a single Cu adatom at a B step (with a triangular microfacet), with Mg in every second site of its edge, of Cu(111)
functional: transition-state theory on PBEsol with r²SCAN+rVV10's prefactor
remark: the same calculation in r2SCAN+rVV10 missed its lab check on barriers; the adatom is metastable, as it's lower once it enters or rearranges the surface; the added element's arrangement is assumed
rate per path of hopping on the terrace (25 °C): 9e+10 s⁻¹